| compound | space group | case | functional | scalar surface stress ½ Tr f (positive if tensile) [N/m] |
|---|---|---|---|---|
| (011)-oriented Ca2MgPt2 surface | Immm | terminated by half a plane of Mg, with Pt beneath | r2SCAN | 0.8 |
| (201)-oriented Hf4C3O surface | Cmmm | Hf4C3O-terminated, with Hf4C3O beneath | r2SCAN | 2.7 |
| Heusler Pd2MnAl | Fm-3m | (100) surface, ending in half a plane of MnAl over 2 Pd | r2SCAN | 1.8 |
| (001)-oriented InTeSe3 surface | P2_1/m | Se-terminated, with Te beneath | r2SCAN+rVV10 | 0.0 |
| (10-11)-oriented C14 YMg2 surface | P6_3/mmc | terminated by half a plane of Mg, with 2 Mg beneath | r2SCAN | 0.5 |
| iridarsenite (iridium diarsenide) | - | (001) surface plane, As-terminated, with As and Ir beneath | r2SCAN | -0.7 |
| ZrIn2 | I41/amd | (116) surface, ending in ZrIn2 over ZrIn2 | r2SCAN | 2.2 |
| (001)-oriented C9H11Cd2NO13 surface | P-1 | terminated by half a plane of H, with H2O beneath | r2SCAN+rVV10 | 0.1 |
| (110)-oriented Sc3GaC surface | Pm-3m | terminated by half a plane of Sc, with ScGaC beneath | r2SCAN | 1.3 |
| (10-11)-oriented C14 HfFe2 surface | - | terminated by half a plane of Fe, with 2 Fe beneath | r2SCAN | 1.6 |